Crystal; Symmetry; Functional; Remark; Result
TiB(101)/AgScSe2(10-12) contact; -; r2SCAN+rVV10 with HSE06 band edges; this method failed a lab check: a barrier's change between two metals on one substrate; "n-type barrier height 0.227 eV; p-type barrier height 1.12 eV"
MgS(100)/LaN(100) stack; -; r2SCAN+rVV10 with HSE06 band edges; -; "valence band lineup (MgS measured from LaN) -0.753 eV; conduction band lineup (MgS measured from LaN) 2.44 eV"
I-42d CuInSe2(101) on Fm-3m K2O(110); -; r2SCAN+rVV10; -; "ideal work of separation 1.08 J m⁻²; minimum atom–atom distance between film and substrate 1.76 angstrom; interface dipole 2.14 eV"
MgI2(0001)/BaSiO3(001) stack; -; r2SCAN+rVV10 with HSE06 band edges; -; "valence band lineup (MgI2 measured from BaSiO3) -0.264 eV; conduction band lineup (MgI2 measured from BaSiO3) -2.59 eV"
Pnma Co2Si(100) on R-3m BaNiF6(10-10); -; r2SCAN+rVV10; this method failed a lab check: work of separation; ideal work of separation 1.68 J m⁻²
BaCdO2; Pnma; r2SCAN+rVV10; -; calculated E_gap 1.4 eV
Cu(111) deposited on SnNb2O6(001); -; r2SCAN+rVV10; -; "minimum atom–atom distance between film and substrate 2.10 angstrom; interface dipole 0.0591 eV"
SrTiO3(110)/AlGaAs2(100) [zincblende (110)] stack; -; r2SCAN+rVV10 with HSE06 band edges; -; "valence band lineup (SrTiO3 measured from AlGaAs2) -3.21 eV; conduction band lineup (SrTiO3 measured from AlGaAs2) -1.62 eV"
YMg(100) deposited on ZrPtGe(100); -; r2SCAN+rVV10; -; "ideal work of separation 3.62 J m⁻²; minimum atom–atom distance between film and substrate 2.89 angstrom; contact potential difference -2.02 eV"
In(101) deposited on TmAu(110), fit 4; -; r2SCAN+rVV10; -; "ideal work of separation 1.83 J m⁻²; minimum atom–atom distance between film and substrate 2.91 angstrom; contact potential difference 0.395 eV"
Cu3Au(111)/SnO2-ended BaSnO3(001) interface; -; r2SCAN+rVV10; this method failed a lab check: a work of adhesion's change between two substrates; "ideal work of separation 1.48 J m⁻²; adhesion energy Wad (capped at twice the metal's surface energy) 1.48 J m⁻²; contact angle 95.4 °"
trigonal La2O3(0001) deposited on KErTe2(0001); -; r2SCAN+rVV10; -; "ideal work of separation 0.217 J m⁻²; minimum atom–atom distance between film and substrate 2.88 angstrom; interface dipole 0.181 eV"
Ir2La2Si; C2/c; DFT (r2SCAN); -; "rigidity modulus 30 GPa; Young's modulus 84 GPa"
P31c Si3N4(10-10) on Cmc21 Bi2GeO5(100); -; r2SCAN+rVV10 with HSE06 band edges; -; "valence band lineup (Si3N4 measured from Bi2GeO5) 1.02 eV; conduction band lineup (Si3N4 measured from Bi2GeO5) 3.63 eV"
R-3m CuAlO2(01-12) on Fd-3m Si(110); -; r2SCAN+rVV10; -; "ideal work of separation 1.20 J m⁻²; minimum atom–atom distance between film and substrate 1.71 angstrom; interface dipole -0.225 eV"
Fd-3m YNi2(110) on Pm-3m LaSn3(100), fit 3; -; r2SCAN+rVV10; -; "ideal work of separation 2.82 J m⁻²; minimum atom–atom distance between film and substrate 2.56 angstrom; contact potential difference -0.426 eV"
Ca(OH)2/BiBrTe bilayer; -; r2SCAN+rVV10; -; "interlayer binding energy 11.1 meV Å⁻²; interlayer distance 2.49 angstrom; interface dipole -0.175 eV"
SrGa2As2O7; R32; DFT (r2SCAN); -; compression modulus 68 GPa
GdTaO4(001) deposited on Cu2ZnSnS4(100), fit 2; -; r2SCAN+rVV10; -; "ideal work of separation 0.877 J m⁻²; minimum atom–atom distance between film and substrate 2.00 angstrom; interface dipole 0.361 eV"
P-3m1 TiTe2(0001) on Fm-3m LiF(100); -; r2SCAN+rVV10; this method failed a lab check: work of separation; ideal work of separation 0.225 J m⁻²
Nb5Al2C3; R-3m; DFT (r2SCAN); -; volume per atom 14 Å³/atom
BaMg2P2(0001)/GaP(111)A stack, fit 3; -; r2SCAN+rVV10 with HSE06 band edges; -; "valence band lineup (BaMg2P2 measured from GaP) -0.652 eV; conduction band lineup (BaMg2P2 measured from GaP) -1.11 eV"
Nb(100) contact to ML WS2; -; r2SCAN+rVV10 with HSE06 band edges; "the sheet didn't stay whole; this method failed a lab check: a barrier's change between two contacts, against spectra"; "n-type barrier height 0.715 eV; p-type barrier height 1.35 eV"
BaZnOS(011)/rhombohedral InSe(0001) stack; -; r2SCAN+rVV10 with HSE06 band edges; -; "valence band lineup (BaZnOS measured from InSe) 0.617 eV; conduction band lineup (BaZnOS measured from InSe) 2.87 eV"